{"compound": "Ru(dmbd) adsorbed on Ru/Si-terminated CsCl-type RuSi(110) precovered with 14.4 Si per nm²", "system": "0.97 nm² cell, dmbd: 2,3-dimethylbutadiene", "method": "rev-vdW-DF2", "shortest adsorbate-to-substrate Ru–Si bond distance [angstrom]": 2.35, "maximum Ru-C bond length within the adsorbate [angstrom]": 2.24, "longest carbon-carbon bond length in the adsorbate [angstrom]": 1.50}